First-principles data

1. model 4 of the SiO2/Si(001) interface, O atom (bonded to 2 Si at 1.60 Å with an angle of 148°; 3.4 Å from the defect's centre; 6.6 Å into the amorphous SiO2 from the interface) at a Si dangling bond (backed by three O) (charge 0; spin moment 1 μB; 3.3 Å into the amorphous SiO2 from the interface) in a stack: HSE06 (remark: one small model of the interface) ground-state intrinsic atomic orbital (IAO) charge on the oxygen atom -0.93 e
2. interstitial hydrogen in amorphous indium gallium zinc oxide (In:Ga:Zn = 1:2:1), structure 4, 171 atoms per cell: HSE06 (relaxed in HSE06) (remark: a learned potential made the glass; the activation energy is too high, to judge by measurements) long-range migration barrier from the lowest-energy site, charge state +1 1.49 eV
3. α-cristobalite SiO2(101) surface with 4.9 single silanol groups/nm², reaction O-SiH(NMe2)2* + NH2 → O-SiH(NMe2)(NMeCH2)* + NH3 (hydrogen abstraction by a radical; following O-H* + SiH(NMe2)3 → O-SiH(NMe2)2* + HNMe2; the grafted Si is bonded to one O of the surface), 1.63 nm² surface cell: transition-state theory on r²SCAN+rVV10 (remark: not checked against measurements; depends by tenths of an eV on whether the radical is hydrogen-bonded; depends on whether the radical takes a hydrogen bond) log10(k/s⁻¹) from the adsorbed state at 300 °C 11.9
4. In-Zn-O in the amorphous phase (In:Zn at. ratio 1:3), O atom (bonded to 1 In and 3 Zn at 1.98 to 2.12 Å), pristine, quenched model 4: r2SCAN (remark: such values missed their lab check; a learned potential made the glass; the sign means little, as η is near 1) C_Q(¹⁷O) 1.28 MHz, quadrupolar asymmetry parameter η_Q 0.92
5. bare Co(0001) surface, ordered monolayer of the alkyne C14H26 (R-C≡CH → RCC* + ½ H2, R = dodecyl), 3.81 molecules/nm², 1 per cell: rev-vdW-DF2 (remark: this kind of calculation missed its lab check; such tilts were far too large) inclination of the molecular tails to the surface normal 49 °
6. Si(100)-(2×1) with one OH and one H coadsorbed on each dimer in a non-alternating arrangement along the row, N atom (in C8H25N4Zr; bonded to 2 C and Zr; one of 3 alike) of reacted Zr(NMe2)4 (turned into C8H25N4Zr (with H from the slab, on O)), surface concentration Γ = 0.85 nm⁻²: HSE06 ΔSCF on r²SCAN+rVV10 geometries (remark: not checked against measurements; other products may be lower) ΔE_b(N 1s) vs. gas-phase Zr[N(CH3)2]4 (N bonded to 2 C and Zr) -0.46 eV
7. amorphous indium gallium zinc oxide with an atomic ratio of In:Ga:Zn = 3:1:2, metal with a share of the trapped electrons at interstitial H (charge -1; with two electrons trapped on metals): LAK ΔSCF on r²SCAN geometries (remark: not checked against measurements; a learned potential made the glass; most sites may ionize in a larger cell; some sites aren't minima in HSE06; some sites include a lasting rearrangement of the glass; most sites are probably less stable than at charge +1) 1σ of the In 3d CLS (N = 28 sites with In as that atom) 0.32 eV
8. reaction Ru(PhEt)(chd)* + O* → Ru(cyclo[C(CH2CH2)CHCHCHCHCH])(chd)* + OH* on Ru(10-15), PhEt: ethylbenzene, chd: 1,3-cyclohexadiene: r²SCAN+rVV10//rev-vdW-DF2 (remark: the same calculation in rev-vdW-DF2 missed its lab check; a bond is so stretched that an adsorbate may be little more than its pieces; the barrier may be far too high, as the path may not begin at the reactant's lowest pose) ΔE‡ from the separately adsorbed reactants 1.86 eV
9. the third transition state in the aqueous cleavage of the Si-O bond of SiF3-OPO(OH)2 (a cluster model of phosphosilicate glass) by HF2⁻, 3 further explicit waters, etchant at 1 mol/L, associative path; at this point: Si-F forms and 3 H transfers: B3LYP-D4/C-PCM length of the Si–O bond to the leaving group 1.747 Å, abs(ν_imag) 111 cm^-1, length of the forming Si–F bond 2.658 Å, attack angle relative to the bond to the leaving group 81 °
10. dissociative electron attachment to gas-phase RhH(PF3) yielding H⁻ and Rh(PF3): PBE0-D3(BJ)//ωB97X-D3(BJ) (remark: not checked against measurements) thermochemical threshold at 0 K 2.08 eV
11. gaseous bis(acetylacetonato)palladium (Pd(acac)2), C atom (bonded to O and 2 C; one of 4 alike), molecule in vacuo: r²SCAN on r²SCAN+rVV10 geometries ground-state Bader charge of C 0.70 e, final-state partial charge on C from Bader analysis, including the charge of the core hole -0.38 e
12. gaseous VI3, name: vanadium triiodide: B2GP-PLYP-D3(BJ)//ωB97X-D3(BJ) (remark: the singlet is spin-contaminated, so the true gap is probably about twice this; an electronic state is unsure) electronic energy of the singlet state with respect to the triplet state 0.34 eV